We ran HSE06 on an Au interstitial defect (Au_i) in alpha-BeO (in the lowest form on its migration path) (remark: a rival form or path lies close; not checked against measurements) and found that its minimum eigenvalue of the elastic dipole tensor P(q = +1), electron chemical potential at the VBM (positive for a defect that expands the host) is 28.2 eV, its elastic dipole P_mid (intermediate eigenvalue, positive for outward expansion of the crystal), charge +1, EF = VBM is 36.4 eV and its maximum eigenvalue of the elastic dipole tensor Pij for q = +1 and EF = E_VBM (positive = expansive) is 43.2 eV.
When a S interstitial defect (S_i) in anatase TiO2 (in the lowest form on its migration path) is calculated with PBEsol (remark: not checked against measurements), the relaxation volume at charge +2, Fermi level at the top of the valence band is 12.9 Å³ and the V_rel (q = +2, EF = CBM) is 10.5 Å³.
When the band of the Si-O stretch of OH bonded to Si (mixed with the bend of CH bonded to two C and Hf; the lower in wavenumber of 2 such; 2 modes per cell) at the reacting site after the step O-H* + HfCp(NMe2)3 → O-Hf(C5H5)(NMe2)2* + HNMe2 on α-cristobalite SiO2(101) with 4.9 single silanols per nm² (1.6 nm² cell) is calculated with rev-vdW-DF2 (remark: not checked against measurements; the product may have lower forms), the IR intensity per cell with the field normal to the surface is 54 km/mol.
We ran HSE06-D3(BJ)//r2SCAN+rVV10 on the ligand transfer F* + HCOOH → HCOO* + HF, which hands HCOO to a top Al atom (originally bonded to 4 F and 2 O) on AlOF in amorphous form (1.39 nm² cell) (remark: not checked against measurements; one site of one small amorphous model; other bonds change too; the product has a lower form; the starting site has a lower form) and found that its net reaction energy including product desorption, relative to the separated reactants is 1.40 eV and its product desorption energy is 1.72 eV.
We ran r²SCAN on an O vacancy with added N near the interface of amorphous SiO2 on amorphous InGaZnO4 (3.3 Å into the amorphous InGaZnO4 from interface 1) (remark: one site in one model; includes a wider rearrangement of the stack; a lower structure may be missing; the passivant doesn't stay bonded at the defect; an unsure charge correction; not checked against measurements) and found that its N binding energy with EF at the valence band edge of a-InGaZnO4 (free-atom reference, positive = bound) is 7.02 eV and its energy gain on capture of a free N atom (positive if bound), Fermi level at the centre of the a-InGaZnO4 gap is 4.76 eV.
We ran r2SCAN+rVV10 on PH3 on the fully Si–OH terminated Si(111) surface (coverage 0.87 per nm², intact) (remark: an idealized termination) and found that its surface deformation energy is 0.07 eV, its adsorbate deformation energy is 0.01 eV, its E_int between the deformed adsorbate and surface is -0.38 eV, its adsorption energy contribution from nonlocal vdW correlation is -0.13 eV, its ΔZPE_ads is 0.06 eV and its highest harmonic wavenumber of the adsorbate is 2463 1/cm.
We ran r2SCAN + one-dimensional multiphonon theory with HSE06 coupling on Cd on Ge's site in rutile GeO2 in P42/mnm (net spin 2 μB at charge 0 and 1 μB at charge -1) (remark: from an extrapolated curve; other routes probably dominate; such values missed their lab check badly, and real capture can be far faster) and found that its electron trapping cross-section at 300 K, direct multiphonon mechanism, trap charge 0 before capture is 3e-23 cm² and its direct non-radiative multiphonon capture cross-section for holes at 300 K, defect initially in charge state -1 is 3e-22 cm².
We ran binary-encounter-Bethe (BEB) theory on G0W0 levels//ωB97X-D3(BJ) on gaseous HfCl2(OMe) (name: dichloro(methoxo)hafnium) (remark: not checked against measurements) and found that its total electron-impact ionization cross section at the peak is 16.2 Å² and its position of the maximum in the electron ionisation cross-section is 71 eV.
We ran r2SCAN-D4//ωB97X-D3(BJ) on the homogeneous gas reaction SiF4 + SiF2 → SiF3SiF3 (bond insertion) (remark: the same calculation in ωB97M-V missed its lab check on activation energies) and found that its activation enthalpy at 298 K relative to the separated reactants on the singlet surface is 57.8 kJ mol⁻¹.
We ran HSE06 on K at the Al position (K_Al) in 2H-AlN (charge -1, spin 1/2, about Cs symmetry, nucleus: N with 4 Al at 1.86 to 1.90 Å, 2.73 Å from the atom with the most spin, mean of 2 alike) and found that its nitrogen-14 hyperfine interaction tensor eigenvalue closest to zero is 2.03 MHz, its ¹⁴N HFC principal value Aii (second largest in magnitude) is 2.03 MHz, its principal ¹⁴N hyperfine coupling constant of largest magnitude is 9.96 MHz and its core-polarization contribution to the ¹⁴N isotropic hyperfine coupling constant is -2.44 MHz.
We ran r2SCAN+rVV10 on a ferroelectric Pca2_1 Hf0.5Zr0.5O2(001) film sandwiched between Mo(110) electrodes under short-circuit conditions (8 cation planes thick, ordered alloy, bcc Mo strained to fit the film, abrupt single-domain model, polarization counted from cubic fluorite, with Zn in place of all the outermost cations and 1 O removed for each outermost cation at its top interface, polarized toward the top interface, at the interface that the polarization points away from) (remark: not checked against measurements; the film became distorted at an interface) and found that its areal number density of film Hf to electrode Mo contacts is 12.6 per nm², its shortest Hf(film)–Mo(electrode) distance is 2.94 Å and its mean contact distance between the film's hafnium and the electrode's molybdenum atoms is 3.41 Å.
When the reaction Cl(g) → Cl(surface) on clean Si0.5Ge0.5(100)-p(2×2) with asymmetric dimers after uptake of 1.6 Cl/nm² (1.23 nm² cell) is calculated with rev-vdW-DF2//r2SCAN+rVV10 (remark: r2SCAN+rVV10 missed its lab check on metals; one random arrangement of the alloy), the ΔEr averaged over coverage from 0 to this value is -3.75 eV.
We ran HSE06 on r2SCAN+rVV10 geometries on a SnSSe (Se-Sn-S from the bottom) on PtSe2 bilayer in AbC BcA stacking (sites lettered from the bottom, anions in capitals, strained to a common lattice) (remark: not checked against measurements) and found that its computed energy band gap is 1.2 eV.
We ran r2SCAN ΔSCF on r2SCAN+rVV10 geometries on an F atom (in F2S; bonded to S; F-S 1.62 Å) of reacted SF4 (split into F2S (on Ni) and 2 × F (on Si)) on clean (010)-oriented NiSi surface (Pnma convention, b shorter than a and c) (coverage 0.89 per nm²) (remark: not checked against measurements; the thin slab distorts; the surface is metastable, as it has a lower form; other products may be lower) and found that its ΔEB(F 1s) + Φ(adsorbate-free surface), relative to the average over 4 F bonded to S in gaseous SF4 is -3.96 eV, its initial-state part of the F 1s shift (relative to F bonded to S in gaseous SF4, a mean over 4 such atoms, after adding the adsorbate-free surface's work function) is -0.51 eV and its final-state (screening) part of the F 1s shift (relative to F bonded to S in gaseous SF4, a mean over 4 such atoms, after adding the adsorbate-free surface's work function) is -3.45 eV.
When Au at the Sn position (Au_Sn) in rutile SnO2 in P42/mnm, tetragonal (charge 0, spin 1/2, about C2h symmetry, nucleus: Au with 6 O at 2.01 to 2.20 Å, part of the defect and with the most spin) is calculated with r2SCAN on HSE06 geometries, the spin-up minus spin-down electron count in the atom's Voronoi cell is 0.412 electrons.
We ran rev-vdW-DF2//r2SCAN+rVV10 on the removal of one surface atom as TiI4(g) on rearranged form of bare C54-TiSi2(001), after adsorbing 7.7 I per nm² (1.57 nm² cell) (remark: not checked against measurements; a rebuilt layer, which a real surface needn't reach; an upper bound) and found that its energy of removal at the most favourable site found, using surface ligands where any are needed is 1.48 eV.
We ran HSE06 band edges on the r2SCAN+rVV10 line-up on a polar Pca2_1 HfO2(001) slab between the Ti faces of two TiN(111) electrodes shorted together (8 cation planes thick, rock-salt TiN strained to fit the film, abrupt single-domain model, polarization counted from cubic fluorite, with 1/2 O removed for each outermost cation at its top interface, polarized toward the top interface) (remark: this method missed its lab check; electrons in the film probably pin an interface's barrier) and found that its electron Schottky barrier height with polarization pointing away from the interface is 1.43 eV, its n-type Schottky barrier with polarisation pointing towards the interface is 0.77 eV, its hole Schottky barrier height with polarization pointing away from the interface is 4.67 eV and its p-type Schottky barrier with polarisation pointing towards the interface is 5.33 eV.
We ran r²SCAN on undissociated screw dislocation with interstitial C at its core, in Ge in Fd-3m, cubic (Burgers vector 1/2⟨110⟩, line along ⟨110⟩, core structure: glide set, reconstructed with a double period, one defect per 16.1 Å of line) and found that its nearest-neighbor distance of C at the dislocation core, charge state 0 is 2.01 Å, its Löwdin atomic charge of C at the dislocation core (defect charge state 0) is -0.68 e, its lowest-energy site to core center distance (q = 0) is 1.1 Å and its Voronoi excess volume, before segregation, of its most favourable core site at charge 0 is 3.8 %.
We ran HISS on the C–vacancy complex (C_Si–Vac_N) in β-Si3N4 (on the N site with 3 Si neighbours at a mean 1.74 Å, net spin 1 μB at charge -2 and 0 μB at charge -3, in a metastable form at charge -2) (remark: it has rearranged away from the named sites; the same atoms are lower as another defect; such values missed their lab check) and found that its emission bandwidth at 0 K for electron capture by a center of charge -2 is 0.55 eV and its photoluminescence linewidth at 0 K for recombination of a valence-band hole with the defect in charge state -3 is 0.75 eV.
When an isolated [100] wire in vacuum, 0.56 nm in diameter, of Mo3Al in Pm-3n, cubic (8 atoms per repeat, as Al2Mo6) is calculated with r²SCAN, the N_broken/N_bulk for bonds no longer than 3.32 Å in the ideal cut is 48 % and the ratio of undercoordinated to total atoms Nuc/N_tot for the ideal bulk truncation is 100 %.
We ran r2SCAN on r2SCAN+rVV10 geometries on an F atom (in ClF; bonded to Cl) of reacted ClF3 (split into ClF (on La) and 2 × F (on La)) on bare hexagonal La2O3(0001) (coverage 0.83 per nm²) (remark: other products may be lower) and found that its ground-state Bader charge of F is -0.46 e.
We ran PBEsol ΔSCF on r2SCAN+rVV10 geometries on a Cl atom (bonded to Pt of the surface) of reacted SiMe3Cl (split into C3H9Si (on O) and Cl (on Pt)) on 0.25 ML O(fcc)/Pt(111)-(2×2) (coverage 0.94 per nm²) (remark: its lab check passed, but had no case like this; other products may be lower) and found that its Cl 2p3/2 BE (vs. EF, one-point calibration to experiment) is 196.94 eV.
We ran LDA on r2SCAN+rVV10 geometries on a polar Pca2_1 Hf0.5Zr0.5O2(001) slab between the Ti faces of two TiN(111) electrodes shorted together (8 cation planes thick, ordered alloy, rock-salt TiN strained to fit the film, abrupt single-domain model, polarization counted from cubic fluorite, with Al in place of the metal of the electrode's first plane at its top interface, polarized toward the top interface) (remark: the same calculation in HSE06 missed its lab check; electrons in the film probably pin an interface's barrier; the film became distorted at an interface) and found that its electron Schottky barrier height with polarization pointing away from the interface is 0.81 eV, its n-type Schottky barrier with polarisation pointing towards the interface is 0.22 eV, its hole Schottky barrier height with polarization pointing away from the interface is 3.18 eV and its p-type Schottky barrier with polarisation pointing towards the interface is 3.76 eV.
We ran rev-vdW-DF2//r2SCAN+rVV10 on the reaction Cu* + Cl* + THF(g) → Cu vacancy + CuCl(THF)(g) at a top Cu atom (originally bonded to 3 Cl) on CuCl(110) surface (1.60 nm² cell) (remark: not checked against measurements; the whole slab distorted, so it may not be the real surface) and found that its overall reaction energy per atom removed is 1.11 eV.
When gaseous GaCl2(NH3) (name: amminedichlorogallium) is calculated with G0W0@ωB97X-D3(BJ)//ωB97X-D3(BJ) (remark: not checked against measurements), the ionisation energy of occupied level 1, counted from the highest, degenerate levels grouped is 8.0 eV, the ionisation energy of occupied level 2, counted from the highest, degenerate levels grouped is 10.9 eV, the ionisation energy of occupied level 3, counted from the highest, degenerate levels grouped is 11.2 eV, the ionisation energy of occupied level 4, counted from the highest, degenerate levels grouped is 11.3 eV, the ionisation energy of occupied level 5, counted from the highest, degenerate levels grouped is 11.6 eV and the ionisation energy of occupied level 6, counted from the highest, degenerate levels grouped is 11.9 eV.
When ZrO2 with the monoclinic P21/c structure, Gd acceptors on 12.5% of the cation sublattice, O-site vacancies (3.12%) providing charge compensation (clamped to the polar phase's (001) plane at 0% biaxial strain, in its own lowest orientation, one quasi-random Zr28Gd4O62 cell) is calculated with r²SCAN (remark: not checked against measurements; a more distorted form of the stress-free polar phase is lower), the relative energy (polar Pca2_1 film = 0) is -30.6 meV per formula unit.
When the gas-phase ion-pair formation e⁻ + LaCl3(PMe3) → LaCl3⁻ + PMe3⁺ + e⁻ is calculated with PBE0-D3(BJ)//ωB97X-D3(BJ) (remark: not checked against measurements), the thermochemical reaction threshold ΔE(0 K) is 7.45 eV.
We ran r2SCAN+rVV10 on rescaled PBEsol geometries on atomic oxygen adsorbed on the (110) surface of RuAl in Pm-3m, cubic (unreconstructed, with the step along [1-11], on the vicinal (5 4 -1) surface with terraces 10.9 Å wide, one O per 10.3 Å of step) (remark: this method missed its lab check; run without spin, though a magnetic state may lie lower) and found that its energy gain on moving from the preferred terrace site to the preferred step site (positive if more stable at the step) is 0.06 eV, its change in step energy per unit length on moving O from the terrace to the step is -5 meV/Å, its base-10 logarithm of the occupation of the most favourable step site relative to the most favourable terrace site (dilute Boltzmann approximation, 25 °C) is 0.9, its base-10 logarithm of the occupation of the most favourable step site relative to the most favourable terrace site (dilute Boltzmann approximation, 200 °C) is 0.6 and its base-10 logarithm of the occupation of the most favourable step site relative to the most favourable terrace site (dilute Boltzmann approximation, 400 °C) is 0.4.
When ZrO2 with the antipolar Pbca structure (clamped to the polar phase's (011) plane at -3% biaxial strain, in its own lowest orientation) is calculated with r²SCAN (remark: not checked against measurements), the computed energy band gap is 4.3 eV.
When Pb-doped Si3Ge (P-4m2, 1.04% of Si sites substituted, 3.8×10²⁰ cm⁻³) (ordered alloy, periodic array of neutral dopants, site beside 2 Si and 2 Ge, at the undoped r2SCAN lattice, site symmetry mm2, no spin-orbit coupling) is calculated with TASK on r2SCAN geometries (remark: not checked against measurements; another form is close in energy, and other methods may prefer it), the free-carrier-to-dopant ratio n_free/N_dop (carriers in host bands) is 0.00.
When the reaction Hf(cyclo[CCHCHCHCH])Cl3* → HfCl3* + cyclo[CCHCHCHCH]* on Si-terminated HfSi(210) (axes b < c < a) is calculated with r2SCAN+rVV10//rev-vdW-DF2 (remark: this method puts whole depositions too far uphill; an adsorbate's ring lies on the surface, and has nearly left its metal), the energy of reaction with all species adsorbed separately is -0.15 eV.
We ran r2SCAN+rVV10 on the reaction Si-H + HBr → Si-Br + H2 of one molecule with one Si-H bond in amorphous SiCN:H dielectric whose H atomic fraction is 21% (represented by Si46N32C26H28) (mean over 3 typical bonds) (remark: barely checked against measurements; the glass is a bond-switching model; this glass's gap and easiest reactions may be those of defects; probably about 0.2 eV too low, to judge by coupled cluster on molecules; many such bonds gave no path) and found that its E(TS) − E(free molecule) − E(empty glass) is 1.27 eV and its activation energy Ea from the lowest-energy pre-reaction state at the bond is 0.65 eV.